Computed values

Within r2SCAN on HSE06 geometries, a vanadium atom occupying a Si lattice site paired with interstitial H in 4H-SiC (P63mc) (4H polytype, charge +1, spin 1/2, on the quasi-cubic site of Si, about C1 symmetry) is found to have a net spin on all the C atoms of 0.03 electrons, a net spin on all the H atoms of 0.03 electrons, a net spin on all the Si atoms of 0.05 electrons and a net spin on all the V atoms of 0.90 electrons.